TiNb$_{2}$Ge in Cmcm
functional: r2SCAN+D3(BJ)-ATM
calculated electronic band gap: 0.00 eV

BeZnSi$_{2}$As$_{4}$ in C2
functional: PBEsol
calculated electronic band gap: 0.91 eV

Hf$_{4}$VN$_{4}$(100) surface in I4/m, thickness t = 10.3 Å
functional: PBEsol
calculated electronic band gap: 0.00 eV

B$_{2}$NP(100) surface in P-4m2, thickness t = 7.2 Å
functional: BEEF-vdW
calculated electronic band gap: 0.25 eV

Pd2AgGa, (110) film, about 8 Å thick, with Cd for the outermost Ag
functional: r2SCAN
calculated electronic band gap: 0.00 eV

CoRh$_{2}$Te$_{4}$, film with its surfaces parallel to the (001) planes, thickness t ≈ 12 Å (ordered-cell indices)
functional: HISS
calculated electronic band gap: 0.00 eV

NiC$_{2}$N$_{2}$Se$_{2}$ in C2/m
functional: HSEsol
calculated electronic band gap: 2.05 eV

InGa$_{4}$P$_{4}$As(010) surface in Cm, thickness t = 5.9 Å
functional: PBEsol
calculated electronic band gap: 0.33 eV

HgSe(110) surface in Pmn2$_{1}$, thickness t = 7.8 Å
functional: TASK
calculated electronic band gap: 1.44 eV
experimental value: bulk HgSe (F-43m): band gap = 0.0 eV (zero-gap material)

TiCo$_{4}$Ge$_{6}$(100) surface in I-42m, thickness t = 9.1 Å
functional: LDA
calculated electronic band gap: 0.00 eV

Ca5Zn4Ga in P4/mmm, (101) surface, 7.1 Å film
functional: HSE06
calculated electronic band gap: 0.00 eV

Sc$_{2}$SnN in R-3m
functional: r2SCAN
calculated electronic band gap: 0.00 eV

RuNi$_{4}$Al$_{5}$(100) surface in C2/m, thickness t = 5.9 Å
functional: r2SCAN+rVV10
calculated electronic band gap: 0.00 eV

Sr$_{2}$PdIn$_{2}$, film with its surfaces parallel to the (001) planes, roughly 11 angstroms thick, using the ordered phase's crystallographic axes, outermost indium atoms replaced by tin
functional: TASK
calculated electronic band gap: 0.00 eV

barite-type KBF$_{4}$(100) surface, thickness t = 13.0 Å
functional: HISS
calculated electronic band gap: 10.20 eV

ordered In$_{0.75}$Al$_{0.25}$Sb in P3m1
functional: HSE03
calculated electronic band gap: 0.56 eV